First-principles data

an O vacancy with added N near the interface of amorphous SiO2 on amorphous InGaZnO4 (model 2), 0.4 Å into the amorphous SiO2 from interface 1 by HISS (remark: one site in one model; the same calculation in HSE06 missed its lab check) => +1/0 trap level above the valence band edge of amorphous InGaZnO$_4$ 1.58 eV, 0/-1 trap level above the valence band edge of amorphous InGaZnO$_4$ 1.97 eV
N_O + F near the interface of amorphous Al$_2$O$_3$ on amorphous InGaZnO$_4$, distance from interface 1 into the amorphous InGaZnO$_4$: 6.5 Å by HISS (remark: one site in one model; the glass itself may hold the carrier; includes a wider rearrangement of the stack; the same calculation in HSE06 missed its lab check) => 0/-2 trap level above the valence band edge of amorphous InGaZnO$_4$ 2.98 eV